Calculated properties

Compound	System	Theory	Remark	NQCC C_Q for ¹⁷O [MHz]
amorphous InGaZnO4	O atom (bonded to 2 In and 1 Ga; 3.79 Å from the defect) at an O vacancy (charge +2; the missing O was bonded to 2 In and 1 Zn; nearest metals In at 2.0 Å, In at 2.1 Å, Zn at 2.8 Å, Zn at 3.5 Å and Ga at 3.6 Å)	HSE06 on r²SCAN geometries	such values missed their lab check; a learned potential made the glass; includes a lasting rearrangement of the glass	4.75